First-principles data

According to HSE06, a two-dimensional crystal of molybdenum ditelluride has an E_vac − E_CBM of 3.6 eV.

According to LDA+U, Cu2WS2Se2 (Fmm2, no. 42) has an orientationally averaged effective hole mass (harmonic average) of 0.610 m_0.